DFT results

| crystal | space group | functional | remark | ΔH_mix relative to BP (P63mc) and AlP (P63mc) [meV/atom] |
|---|---|---|---|---|
| AlB₇P₈ | P3m1 | SCAN | doubtful: it includes the strain energy of another functional's geometry | 153.6 |